When TiNb3O6 (R-3) (at 300 K) is calculated with r2SCAN+U, the wavenumber below which modes carry 50% of the heat in a polycrystal with 100 nm grains is 82 cm^-1 and the wavenumber below which modes carry 90% of the heat in a polycrystal with 100 nm grains is 216 cm^-1.
When tetragonal BaLa2MnSe5 (I4/mcm, no. 140) (absolute temperature 300 K) is calculated with r2SCAN+rVV10, the a-axis lattice thermal conductivity of a single 100 nm grain is 0.85 W/mK, the intragrain lattice thermal conductivity along b for a grain size of 100 nm is 0.85 W/mK and the intragrain lattice thermal conductivity along c for a grain size of 100 nm is 0.71 W/mK.